Computed values

gas-phase formation of Hf(HCOO)F3 and HF from HfF4 and HCOOH by protonolysis by PBE0-D3(BJ)//ωB97X-D3(BJ) (remark: the same calculation in ωB97M-V missed its lab check on activation energies; the saddle lies below the separated products) => activation enthalpy ΔH‡ at 298 K for the singlet pathway from isolated reactants -13.7 kJ/mol